Calculated properties

BaCaTiO₄ (P2₁/m, #11) by r²SCAN → energy spacing of the two uppermost valence bands 0.18 eV